When C on O's site next to Si on Hf's site in HfO2 (space group Pca21) (charge +1, spin 1/2, on the O site with 4 Hf at a mean 2.18 Å, about C1 symmetry, nucleus: O with 3 Hf at 2.02 to 2.14 Å, 3.14 Å from the atom with the most spin) is calculated with HSE06 hybrid DFT (remark: the electron may be partly the host's own), the principal ¹⁷O hyperfine value (smallest in size) is -4.57 MHz, the principal ¹⁷O hyperfine value (middle in size) is -4.58 MHz, the principal ¹⁷O hyperfine value (largest in size) is -13.9 MHz and the core-polarization part of the isotropic ¹⁷O hyperfine coupling is 2.33 MHz.
When Bi on Zr's site in monoclinic ZrO2 (space group P21/c) (charge 0, spin 1/2, about C1 symmetry, nucleus: O with 2 Zr at 2.07 to 2.09 Å and 1 Bi at 2.20 Å, 2.2 Å from the atom with the most spin) is calculated with HSE06 hybrid DFT (remark: this charge is never the stable one), the principal ¹⁷O hyperfine value (smallest in size) is -1.25 MHz, the principal ¹⁷O hyperfine value (middle in size) is -1.44 MHz, the principal ¹⁷O hyperfine value (largest in size) is -40.7 MHz and the core-polarization part of the isotropic ¹⁷O hyperfine coupling is 11.0 MHz.
When Ca on Al's site next to F on O's site in α-Al2O3 (space group R-3c) (charge -1, spin 1/2, about C1 symmetry, nucleus: O with 4 Al at 1.86 to 1.98 Å, 1.91 Å from the atom with the most spin) is calculated with HSE06 hybrid DFT (remark: this charge is never the stable one), the principal ¹⁷O hyperfine value (smallest in size) is -52.6 MHz, the principal ¹⁷O hyperfine value (middle in size) is -52.7 MHz, the principal ¹⁷O hyperfine value (largest in size) is -62.8 MHz and the core-polarization part of the isotropic ¹⁷O hyperfine coupling is 1.52 MHz.